Simulation summary

According to HSE06 ΔSCF on r²SCAN+rVV10 geometries, a surface Al atom (bonded to 3 O, and to C of the adsorbate; 0.6 Å above the adsorbate-free surface's top heavy atom) beside reacted GaEt3 (split into C4H10Ga (on Al and O) and C2H5 (on Al)) on clean α-Al2O3(0001) (at a coverage of 0.73/nm²) (remark: its lab check passed, but had no case like this; other products may be lower) has an Al 2p3/2 core-level shift with respect to the substrate line of -1.02 eV.